Simulation summary

PBE+D3(BJ) run on BiSb3Te6 (Cm, monoclinic), neutral Bi antisite on the Te site (site 2 of 6), 30-atom host supercell, chemical potentials taken from the elemental phases finished: ΔE_f = 0.59 eV
PBEsol run on rock-salt zirconium nitride (Fm-3m, cubic), neutral interstitial N, zirconium-rich, 32 atoms/cell finished: ΔE_f = 6.96 eV
PBE+D3(BJ) run on TaWS4 (Cm), neutral Ta interstitial, 36-atom cell, from the pure elements finished: ΔE_f = -1.82 eV
PBE run on GaAl3O6 (R3, rhombohedral), neutral Al vacancy (site 1 of 3), 40-atom host supercell, chemical potentials taken from the elemental phases (remark: doubtful: it includes the strain energy of another functional's geometry) finished: ΔE_f = 11.69 eV
r2SCAN run on In2AlN3 (Cm, monoclinic), neutral N vacancy (site 3 of 6), 24-atom host supercell, chemical potentials taken from the elemental phases finished: ΔE_f = 3.34 eV
PBE run on gamma-germanium nitride (Fd-3m, cubic), neutral N vacancy, nitrogen-rich, 28 atoms/cell (remark: doubtful: it includes the strain energy of another functional's geometry) finished: ΔE_f = 2.24 eV
WC run on NiAl5 (P2/m, monoclinic), neutral Ni antisite on the Al site (next to 8 Al and 4 Ni), aluminum-rich, 36 atoms/cell (remark: doubtful: it includes the strain energy of another functional's geometry) finished: ΔE_f = -0.18 eV
SevenNet-0 (machine-learned potential) run on rock-salt SnTe (Fm-3m), neutral F interstitial, 32-atom cell, Te-rich finished: ΔE_f = -2.35 eV